Computed values

Crystal; Symmetry; System; Functional; Remark; Result
ZnIr7; #225; -; r2SCAN meta-GGA; -; "λ 0.528; conduction-electron mean free path at 300 K 6.337 nm"
VAlO4; #216; -; PET-OMat-S (machine-learned potential); without LO-TO splitting; highest phonon wavenumber at q = 0 (without LO–TO splitting) 1010 cm⁻¹
CaI2; #189; -; HSE06 hybrid DFT; -; computed minimum direct band gap 4.017 eV
InBSb2; P-4m2; +1.6% uniaxial strain along [001]; TM; -; cell volume per atom 25.2 Å3/atom
Al5Cu3; #187; -; HSE06 hybrid DFT; -; near-Fermi-level density of states (DOS, window half-width ≈ 0.2 eV) 0.234 states/eV per atom
ordered Sr0.5Ca0.5O2; #5; -; r2SCAN meta-GGA; -; static relative permittivity 8.4
plattnerite (PbO2); -; uniaxial [100] strain of +1.5%; r²SCAN+rVV10; doubtful: the cells may differ in a second way, such as a distortion that only some of them made, so their differences needn't come from the stated change; "strain-induced change in total energy -0.103 meV atom⁻¹; applied uniaxial stress (σ > 0 for tension) 0.637 GPa"
zinc blende BeTe; -; -; DFT (PBEsol); -; cell volume per atom 22.1 Å3/atom
LaCuIn; P63/mmc; -; HSE06 hybrid DFT; -; cell volume per atom 25.1 Å3/atom
HfCaNa2Te4; #10; -; HSE06 hybrid DFT; -; "shortest Hf–X distance (X in the first shell) 2.890 Å; longest Hf–X distance (X = first-shell neighbor) 2.951 Å"
LiScIrAs; F-43m; -; WC; -; near-Fermi-level density of states (DOS, window half-width ≈ 0.2 eV) 0.080 states/eV per atom
ordered SnS0.5Se1.5; #2; -; HSEsol; -; computed band gap 1.02 eV